{"formula": "TiN(001)/P4mm-PbZr₀.₅Ti₀.₅O₃(001)/TiN(001) capacitor under short-circuit boundary conditions", "case": "17 cation planes thick, ending in PbO, ordered alloy, rock-salt TiN strained to fit the film, abrupt single-domain model", "xc": "r2SCAN+rVV10", "remark": "this method missed its lab check; the electrode is strained by up to 5.5%; sensitive to spin; a band edge is near the Fermi level in r2SCAN+rVV10, so carriers may spill into the film; includes any change in the interface's bonding", "effective screening length λ [Å]": -0.030}